cubic aluminum (Al) (space group Fm-3m, #225), cleavage through a sheet of interstitial He in the (111) plane, Γ_He = 3.63 nm⁻² (1 per 4 primitive 2D cells), cell charge q = 0, cleaved between atomic planes spaced by 2.30 Å; DFT-r2SCAN (remark: not checked against measurements; the guests by themselves already part the crystal); change in the rigid work of separation per He atom (from the pure crystal's) -2.27 eV; peak traction (in rigid separation) 3.26 GPa; relative change in the peak traction (from the pure crystal's) -76.0 %
cubic copper (Cu) (space group Fm-3m, #225), cleavage through a sheet of interstitial He in the (111) plane, Γ_He = 4.52 nm⁻² (1 per 4 primitive 2D cells), cell charge q = 0, cleaved between atomic planes spaced by 2.06 Å; RPBE on rescaled r2SCAN geometries (remark: not checked against measurements; the guests' form in the crystal is probably only metastable); change in the rigid work of separation per He atom (from the pure crystal's) -2.21 eV; peak traction (in rigid separation, estimated at r2SCAN's peak opening) 5.20 GPa; relative change in the peak traction (from the pure crystal's, estimated at r2SCAN's peak opening) -70.0 %